First-principles data

Crystal; Space group; Method; Result
cubic Co4 Na1 O8 Y1; F-43m, cubic; r2SCAN meta-GGA; "a-axis lattice constant 8.365 Å; theoretical density 5.398 g/cm3; average nearest-neighbor distance 1.953 Å; minimum distance from Y to its nearest neighbors 2.100 Å; maximum distance from Y to its first-shell neighbors 2.100 Å"
Ru2NiCu5; P3m1; r2SCAN meta-GGA; "a-axis lattice constant 2.584 Å; lattice constant c 16.77 Å; theoretical density 9.912 g/cm3; average nearest-neighbor distance 2.532 Å"